Computed values

## baddeleyite (ZrO₂), Cl_O, charge +2, spin 1/2, on the O site with 3 Zr at a mean 2.09 Å, about C1 symmetry, nucleus: Zr with 6 O at 2.03 to 2.20 Å and 1 Cl at 2.48 Å, 4.2 Å from the atom with the most spin
PBEsol on HSE06 geometries results
remark: this charge is never the stable one; the isotropic part is numerically unsure by about 3 MHz; the isotropic part lacks core polarization
a_iso(⁹¹Zr): 2.45 MHz